First-principles data

Task: estimate the optB86b-vdW result for NiPdSi2 in Pmn21.
Answer: electronic DOS in a window of about ±0.2 eV centered on the Fermi energy 0.290 states/eV per atom

Task: estimate the PBEsol result for AlGa2N3 in P3m1 (-1% biaxial strain in the (11-20) plane).
Answer: effective mass of electrons 0.22 m_0